Simulation summary

We ran GGA-PBEsol on Al4PAs3 (space group #25) and found that its ρ is 3.388 g/cm3, its average nearest-neighbor distance is 2.417 Å, its a is 3.982 Å, its b lattice parameter is 7.966 Å, its cell length c is 5.618 Å and its average Al-site bond length (4 nearest neighbors) is 2.437 Å.
When KNaH2Se2 (space group #6) is calculated with MACE-MPA-0+D3(BJ) (machine-learned potential) (remark: doubtful: it relaxed to a cell whose proportions differ from the given one's by over 8%; without LO-TO splitting), the highest optical phonon frequency at Γ is 2371 cm^-1.